First-principles data

wurtzite AlP (P63mc), Sb-on-P substitution, 1/18 substitution; PBEsol; energy of substitution 1.34 eV
diamond-cubic Ge (Fd-3m), substitutional Si, 1/32 substitution; PET-OMat-S (machine-learned potential); energy of substitution 0.07 eV